Calculated properties

YAu2P2 [I4/mmm]; DFT (PBEsol); mean atomic volume: 18.2 Å³/atom
VOs6B3 [Cm]; DFT (PBE); net magnetic moment μ: 0.00 μB per atom
Ti2PdPtGeSi [Pmm2]; PBE0; theoretical smallest direct gap: 2.002 eV
W2Mo2Se7Te [Cm], -0.75% equibiaxial strain in (100); r2SCAN+rVV10; mean atomic volume: 21.1 Å³/atom
Si2CGe [Cm]; DFT (LDA); density of states within about 0.4 eV of the Fermi energy: 0.137 states/eV per atom
HfSnO4 [Cmmm], +1% equibiaxial strain in (001); DFT (LDA); lowest zone-centre optic mode frequency (negative when imaginary): 119.1 cm-1; relative permittivity εr (electronic contribution, averaged over directions): 4.585
WSeTe [P3m1], -3.6% (0001) biaxial strain, out-of-plane dimension fixed; rev-vdW-DF2; E(ε) − E(0): 39.16 meV/atom; mean biaxial stress (tension positive): -8.161 GPa
Hf5NbN6 [C2/m], -2% uniaxial strain along [100]; DFT (PBEsol); density of states within about 0.4 eV of the Fermi energy: 0.312 states/eV per atom; E(ε) − E(0): 6.220 meV/atom; applied uniaxial stress (σ > 0 for tension): -8.938 GPa